{"formula": "TiB2", "sg": "P6/mmm", "case": "Ag_B, Δμi ≤ 0 and vacancy E_f ≥ 0 as the only bounds on the rich limits, no limits from other compounds", "xc": "r²SCAN", "remark": "not checked against measurements; may not be converged with the cell's size", "Ag impurity formation energy in the Ti-rich limit, referenced to bulk Ag [eV]": 5.79, "Ag impurity formation energy in the B-rich limit, referenced to bulk Ag [eV]": 7.47}